DFT-PBEsol run on Li₂AgCd in F4̄3m (remark: without LO-TO splitting) finished: top zone-centre optical mode = 357 cm^-1
PET-MAD-S 1.6 (machine-learned potential) run on RuIrZnSn in P4mm (remark: without LO-TO splitting) finished: top zone-centre optical mode = 223 cm^-1
DFT-PBEsol run on ScZnAlO₄ in R3m (remark: without LO-TO splitting) finished: top zone-centre optical mode = 773 cm^-1
DFT-PBEsol run on Zn2PI in P3m1 (remark: without LO-TO splitting) finished: top zone-centre optical mode = 352 cm^-1
DFT-PBEsol run on Na₂CdSnSe₄ in C2/m (remark: without LO-TO splitting) finished: top zone-centre optical mode = 205 cm^-1
MACE-MPA-0 (machine-learned potential) run on InGaSb2 in Cm (remark: without LO-TO splitting) finished: top zone-centre optical mode = 118 cm^-1
PET-MAD-S 1.6 (machine-learned potential) run on W₂CSi in P6̄m2 (remark: without LO-TO splitting) finished: top zone-centre optical mode = 620 cm^-1
PET-OMat-S (machine-learned potential) run on HfMoN₂ in P6̄m2 (remark: without LO-TO splitting) finished: top zone-centre optical mode = 561 cm^-1
SevenNet-0 (machine-learned potential) run on AuZnGa in P6̄2m (remark: without LO-TO splitting) finished: top zone-centre optical mode = 157 cm^-1
MACE-MPA-0 (machine-learned potential) run on In2GaPAs2 in P3m1 (remark: without LO-TO splitting) finished: top zone-centre optical mode = 306 cm^-1
SevenNet-l3i5 (machine-learned potential) run on Hf₂TiC₃ in Immm (remark: without LO-TO splitting) finished: top zone-centre optical mode = 658 cm^-1
r²SCAN+D3(BJ) run on ZrSnS₄ in P2/m (remark: without LO-TO splitting) finished: top zone-centre optical mode = 338 cm^-1
MACE-MPA-0 (machine-learned potential) run on Ga₃PAsSb in P3m1 (remark: without LO-TO splitting) finished: top zone-centre optical mode = 341 cm^-1
rev-vdW-DF2 run on PbSnNF in Pmm2 (remark: without LO-TO splitting) finished: top zone-centre optical mode = 467 cm^-1
DFT (LDA) run on ScIn₃Te₄ in I4̄2m (remark: without LO-TO splitting) finished: top zone-centre optical mode = 228 cm^-1
DFT-PBEsol run on CuIn₄ in Ccce (remark: without LO-TO splitting) finished: top zone-centre optical mode = 173 cm^-1